Q: What does r²SCAN+rVV10 give for rhombohedral GeP2Se6 (R3)?
A: The formation energy per atom is -0.13 eV atom⁻¹.

Task: estimate the DFT-r2SCAN result for monoclinic CdP4 (P2_1/c).
Answer: formation energy per atom -0.14 eV atom⁻¹

Task: estimate the DFT-r2SCAN result for rhombohedral Ba2BiO6Sb.
Answer: formation energy per atom -2.24 eV atom⁻¹

Q: What does DFT-r2SCAN give for trigonal Cu2GaO4Sc (P-3m1)?
A: The formation energy per atom is -2.02 eV atom⁻¹.

Q: What does DFT-r2SCAN give for orthorhombic Ag2F4Zn (Pbam)?
A: The formation energy per atom is -1.78 eV atom⁻¹.

Task: estimate the DFT-r2SCAN result for tetragonal CaO2Sr (P4/mmm).
Answer: formation energy per atom -3.04 eV atom⁻¹

Task: estimate the DFT-r2SCAN result for orthorhombic LaNO2Ti (I2_12_12_1).
Answer: formation energy per atom -2.99 eV atom⁻¹

Q: What does DFT-r2SCAN give for hexagonal CsH4LiN2 (P6_222)?
A: The formation energy per atom is -0.51 eV atom⁻¹.

Task: estimate the r²SCAN+rVV10 result for beta-Cl2Mg (P-3m1).
Answer: formation energy per atom -2.23 eV atom⁻¹
Measurements on Cl2Mg (R-3m) find a formation enthalpy of -641.83 kJ/mol (298 K).

Q: What does DFT-r2SCAN give for Mg4Sb2O9 (P-3c1)?
A: The formation energy per atom is -2.38 eV atom⁻¹.

Task: estimate the DFT-r2SCAN result for InCr5S8 (C2/m).
Answer: formation energy per atom -0.98 eV atom⁻¹

Q: What does DFT-r2SCAN give for CuZnSnO4 (Imma)?
A: The formation energy per atom is -1.45 eV atom⁻¹.